Li on Mg's site next to interstitial H in MgO (space group Fm-3m) (charge -1, spin 1/2, about C3v symmetry, nucleus: Mg with 1 H at 1.97 Å and 6 O at 2.10 to 2.14 Å, 1.97 Å from the atom with the most spin, mean of 3 alike) was studied in hybrid DFT (HSE06) (remark: this charge is never the stable one), where its CQ(²⁵Mg) equals 0.96 MHz, its atomic spin population (Voronoi partitioning) equals -0.001 electrons, its s contribution to the site's PAW-sphere spin magnetisation equals -0.001 electrons and its Nd↑ − Nd↓ in the atom's PAW sphere equals 0.002 electrons.